DFT results

ordered CdS0.5Se0.5 (P4/mmm, tetragonal), pressure: 2 GPa by PBE+D3 (remark: doubtful) → average DOS within approximately ±0.2 eV of the Fermi level 0.097 states/eV per atom
Ag5AuIn2 (C222, orthorhombic) by DFT (PBEsol) (remark: doubtful: the k-mesh, or the interpolation on it, may be too coarse) → average DOS within approximately ±0.2 eV of the Fermi level 0.300 states/eV per atom
half-Heusler ScNiBi, (001) in-plane biaxial strain of -1.6% by DFT (PBE) → lowest optical phonon frequency at Γ (imaginary shown as negative) 172.1 1/cm
BaPbTi2O6 (Amm2, orthorhombic), in the BaPbZr2O6 lattice by DFT (PBEsol) → calculated band gap 2.5 eV
Cu2PBr (P-6m2, hexagonal), pressure: 6 GPa by PBE+D3(BJ) → volume change -9.898 %
CdZnSn2Sb4 (I-4, tetragonal) by DFT (PBE) (remark: without LO-TO splitting) → highest Γ-point phonon frequency 174 1/cm
CsKTeCl6 (F-43m, cubic), (111) in-plane biaxial strain of +3% by PET-MAD-S 1.6 (machine-learned potential) → average volume per atom 32 Å^3/atom
SnPb5C4Ge2 (P3m1, trigonal) by optB86b-vdW → average volume per atom 22 Å^3/atom
shandite-type Ni3In2S2 by DFT (PBE) → average DOS within approximately ±0.2 eV of the Fermi level 0.490 states/eV per atom
VSSe, isolated sheet by HSE06 hybrid DFT (remark: doubtful: this k-mesh is coarse for a metal) → electron work function 4.7 eV
Sr4Co2In2O9 (Fmmm, orthorhombic) by r2SCAN meta-GGA → largest single-site spin moment (m_max) 2.480 μ_B
Sr2BiNbO6 (P4/mmm, tetragonal), pressure: 5 GPa by AM05 → calculated band gap 0.0 eV
Ni3Ag3Sn2 (Pmm2) by DFT (PBEsol) (remark: doubtful: it includes the strain energy of another functional's geometry) → ΔE_f 0.1 eV/atom
MnFePd3Pt3 (Amm2, orthorhombic) by PW91 → total magnetic moment per atom 1.1 μB per atom
LaScO3 (P3m1) by r2SCAN meta-GGA → directional harmonic mean hole mass ⟨1/m_h*⟩⁻¹ 1.980 m_e
anatase TiO2 (I41/amd), +2% uniaxial strain along [001], other dimensions held by PET-OMAD-S (machine-learned potential) → strain energy 2.679 meV/atom, uniaxial stress (+ tensile, − compressive) 3.778 GPa
Ta3Ti2C5 (C2/m), -0.75% uniaxial strain along [010] by r2SCAN meta-GGA → calculated band gap 0.0 eV
AlTaO4 (P-4m2, tetragonal), pressure: 3 GPa by DFT (PBEsol) → lattice parameter along the a axis 3.374 angstrom, lattice parameter c 5.069 angstrom, density 7.823 g/cm3, mean nearest-neighbour distance 1.906 angstrom, average distance from the Al site to its 4 nearest neighbors 1.905 angstrom; vs experimental value: AlTaO4 (alumotantite, Pbcn) at ambient pressure: density 7.47 g/cm³
Cs2ScTlCl6 (Fm-3m), +1.6% biaxial strain in the (001) plane by DFT (PBEsol) → calculated band gap 3.4 eV
L21 ZrCu2Al by DFT (PBE) → average DOS within approximately ±0.2 eV of the Fermi level 0.322 states/eV per atom, mean Fermi speed 7.025 10⁵ m/s, Voigt–Reuss–Hill shear modulus 47.14 GPa, Young's modulus (Voigt–Reuss–Hill average) 126.0 GPa, C11 168.8 GPa, C12 108.7 GPa
Mn6AlGe (P4/mmm, tetragonal) by PET-OMat-S (machine-learned potential) (remark: not the ground state; doubtful: it relaxed to a cell whose proportions differ from the given one's by over 8%) → bulk modulus B 147 GPa
InB3N3P (Pmm2, orthorhombic) by PET-OMat-S+D3(BJ) (machine-learned potential) → average volume per atom 12 Å^3/atom
CaSO4 (F-43m, cubic), +1% axial strain in the [001] direction by GW (G₀W₀@PBEsol) → calculated band gap 8.1 eV
ordered Si2.5Ge0.5N4 (Pm, monoclinic), (001) in-plane biaxial strain of +2% by PBE+D3 → directional harmonic mean hole mass ⟨1/m_h*⟩⁻¹ 1.030 m_e